crystal  symmetry  case  theory  remark  result
restructured bare (010) surface of β-Ga2O3 following adsorption of 7.3 molecules of HCl per square nanometer  -  removal of one surface atom as GaCl3(g), simulation cell with a 1.37 nm² cross-section parallel to the surface  rev-vdW-DF2//r2SCAN+rVV10  not checked against measurements; a rebuilt layer, which a real surface needn't reach; an upper bound  E_rem, lowest value among the sites found, any ligands sourced from the surface 1.37 eV
AlN  P63mc  wurtzite structure, in tension along [10-11], other stresses relaxed  DFT-r2SCAN  not checked against measurements  engineering strain corresponding to the ideal tensile strength 20 %